DFT results

We ran SG4 on neutral Ti_V (site 2 of 2) in V2Ti2MoC5 [R3m, #160] (supercell size: 40 atoms) (remark: doubtful: the cells may differ in a second way, such as a distortion that only some of them made, so their differences needn't come from the stated change) and found that its density of states within about 0.4 eV of the Fermi level is 0.382 states/eV per atom. When Nb3WNi4Ge4 [Pm] is calculated with r2SCAN-L, the density of states within about 0.4 eV of the Fermi level is 0.568 states/eV per atom.